DFT results

- orthorhombic FrAuPuSe3 (space group #63): r2SCAN+rVV10 shifted to the HSE06 gap refractive index n (λ → ∞) 3.02, optical dielectric constant 9.10, n at 589 nm 2.11, long-wavelength birefringence 0.931, birefringence at 589 nm 1.265, threshold energy for direct absorption of 1 per micrometer 0.95 eV
- tetragonal LaCoSn3 (space group #107): DFT-r2SCAN formation energy -0.4 eV per atom